First-principles data

Compound & Space group & System & Method & Result \\
\hline
Zn2GeSiN4 & P21 & -3% biaxial strain in the (001) plane & PBEsol & m$_{e}$* 0.28 mₑ \\
hexagonal AgAl$_{7}$ intermetallic & P$\bar{6}$m2, no. 187 & - & EAM (force field) & B$_{0}$ 88 GPa \\
Ba4Zr3SnO12 & Im-3m & - & PBE & hole conductivity effective mass (directional harmonic mean) 1.202 mₑ \\
monoclinic TiNiSi$_{4}$ (titanium nickel silicide) & P2/c, no. 13 & at 2.5 GPa & PBEsol & a 5.688 Å; b 4.521 Å; cell length c 5.990 Å; mass density 4.722 g cm⁻³; mean NN distance 2.412 Å; shortest bond length from Ti to its first coordination sphere 2.560 Å \\